When La6GeSi2Br3 in C2/m, monoclinic is calculated with r2SCAN+rVV10, the ε_2 at 3 eV excluding the intraband (Drude) term is 10 and the ε_2 at 5 eV excluding the intraband (Drude) term is 4.3.
We ran r²SCAN on La2Ni4Ga3Sn in P-4m2 and found that its ε_2 at 0.5 eV excluding the intraband (Drude) term is 88, its ε_2 at 0.75 eV excluding the intraband (Drude) term is 58, its ε_2 at 1 eV excluding the intraband (Drude) term is 38, its ε_2 at 1.25 eV excluding the intraband (Drude) term is 22, its ε_2 at 1.5 eV excluding the intraband (Drude) term is 20 and its ε_2 at 2 eV excluding the intraband (Drude) term is 15.
We ran r²SCAN on La2Pd3ZnAl4 in P-4m2, tetragonal and found that its ε_2 at 0.5 eV excluding the intraband (Drude) term is 95, its ε_2 at 0.75 eV excluding the intraband (Drude) term is 43, its ε_2 at 1 eV excluding the intraband (Drude) term is 33, its ε_2 at 1.25 eV excluding the intraband (Drude) term is 25, its ε_2 at 1.5 eV excluding the intraband (Drude) term is 20 and its ε_2 at 2 eV excluding the intraband (Drude) term is 13.
When TaFe2Rh in P4/mmm, tetragonal is calculated with r²SCAN, the ε_2 at 0.5 eV excluding the intraband (Drude) term is 30, the ε_2 at 0.75 eV excluding the intraband (Drude) term is 30, the ε_2 at 1 eV excluding the intraband (Drude) term is 29, the ε_2 at 1.25 eV excluding the intraband (Drude) term is 24, the ε_2 at 1.5 eV excluding the intraband (Drude) term is 24 and the ε_2 at 2 eV excluding the intraband (Drude) term is 31.
We ran r²SCAN on Ag6ZnSb in P4/mmm, tetragonal and found that its ε_2 at 3 eV excluding the intraband (Drude) term is 8.2 and its ε_2 at 5 eV excluding the intraband (Drude) term is 4.4.
We ran r²SCAN on Nb3Se3S in P63/m, hexagonal and found that its ε_2 at 3 eV excluding the intraband (Drude) term is 8.5 and its ε_2 at 5 eV excluding the intraband (Drude) term is 9.9.
We ran r²SCAN on Mg3Au2In3 in P-62m, hexagonal and found that its ε_2 at 0.5 eV excluding the intraband (Drude) term is 144, its ε_2 at 0.75 eV excluding the intraband (Drude) term is 73, its ε_2 at 1 eV excluding the intraband (Drude) term is 56, its ε_2 at 1.25 eV excluding the intraband (Drude) term is 54, its ε_2 at 1.5 eV excluding the intraband (Drude) term is 42 and its ε_2 at 2 eV excluding the intraband (Drude) term is 16.
We ran r²SCAN on Y7Pt2Se2 in Imm2, orthorhombic and found that its ε_2 at 0.5 eV excluding the intraband (Drude) term is 35, its ε_2 at 0.75 eV excluding the intraband (Drude) term is 30, its ε_2 at 1 eV excluding the intraband (Drude) term is 24, its ε_2 at 1.25 eV excluding the intraband (Drude) term is 21, its ε_2 at 1.5 eV excluding the intraband (Drude) term is 20 and its ε_2 at 2 eV excluding the intraband (Drude) term is 13.